First-principles data

- Mg2La2Sb2N in I4/mmm, (100) surface, 9.1 Å film: PET-OMAD-S (machine-learned potential) γ_surf 0.74 J/m²
- ordered Mg0.25Zn0.75S0.75Se0.25 in P3m1, (11-20) surface, 9.7 Å thick film: GGA-PBEsol computed band gap Eg 2.35 eV
- Cr2Si2O7 in C2/m, Ni substituting for Cr, 1 in 6: HSE (remark: not the ground state) computed largest energy gap near the Fermi level 3.654 eV, computed E_LUMO − E_HOMO 0.000 eV, total magnetization of the cell 16 μ_B, max. atomic spin moment ms 2.836 μ_B
- AuNi3Sb8 in R-3: BEEF-vdW electronic density of states near the Fermi level (within about 0.4 eV) 0.424 states/eV per atom
- Bi2ZnO4 in C2/m, (010) surface, 5.1 Å thick film: HSE EA 2.80 eV
- 4Hb-TaS2 in P63/mmc, Gd substituting for Ta (site 2 of 2), 6.25% Gd: rVV10+SOC electronic density of states near the Fermi level (within about 0.4 eV) 0.509 states/eV per atom, max. atomic spin moment ms 6.728 μ_B, maximum absolute local orbital moment 0.020 μ_B
- Co3RuSr2Ge4 in C222, Ir_Co (site 2 of 3), substitution level 1/9: r²SCAN substitution energy -0.99 eV
- CuSrGe in P4/nmm, Au_Cu, substitution level 1/8: r²SCAN unit-cell edge length a 4.398 Å, lattice parameter c 7.069 Å, average distance from the dopant site to its 4 nearest neighbors 2.645 Å, relative change in volume per atom 1.530 %
- Ag3Ir4 in Fmmm: r²SCAN unit-cell edge length a 3.892 Å, unit-cell edge length b 3.896 Å, lattice parameter c 28.69 Å, crystal density 16.68 g/cm^3, mean nearest-neighbor separation 2.670 Å, mean Ag–neighbor distance (12 nearest neighbors) 2.866 Å
- cubic TiSrO3 in Pm-3m: HSE computed largest energy gap near the Fermi level 3.361 eV, computed E_LUMO − E_HOMO 3.361 eV [experiment: band gap 3.2 eV (bulk)]
- Ca2Ag in I4/mmm, (100) surface, 3.7 Å film: r²SCAN mean nearest-neighbor separation 3.016 Å, film thickness (nucleus to nucleus) 1.758 Å, smallest interatomic separation 3.016 Å
- Pt9Ti2Zr in P4/mmm, neutral V_Pt (site 4 of 4), pure-element reservoirs, 24-atom supercell: TM (remark: doubtful: it includes the strain energy of another functional's geometry) formation enthalpy 2.44 eV